Computed values

1. YbSrSi₄N₇ (P6₃mc, no. 186): DFT-r2SCAN density 5.18 g/cm³
2. Sc₂Se₃ (R-3m, no. 166): r2SCAN+rVV10 (remark: elastically unstable) density 4.25 g/cm³; vs experiment: Sc2Se3 (Sc2S3 type, orthorhombic, Fddd): density 4.55 g/cm³ (298 K)
3. AuPt₃Ba₂Sb₄ (P-4m2, no. 115): r2SCAN+rVV10 density 10.5 g/cm³
4. Cu₂MgCe₂ (P4/mbm, no. 127): DFT-r2SCAN density 6.13 g/cm³